* BaPdGe3 (barium palladium germanide) (I4mm, no. 107), (100)-oriented surface, 4.5-Å-thick slab: r²SCAN+SOC work function 3.67 eV
* Mo3Nb2S7Se3 (Cm, no. 8), 2D sheet, 2 layers thick: SOGGA (remark: doubtful) work function 5.75 eV
* Mg2ScPd intermetallic (F-43m, no. 216), (110)-oriented surface, 4.7-Å-thick slab: v2-sregTM work function 3.80 eV
* VPt3 intermetallic (P63/mmc, no. 194), (0001)-oriented surface, 4.5-Å-thick slab: hybrid DFT (HSE06) (remark: doubtful) work function 5.24 eV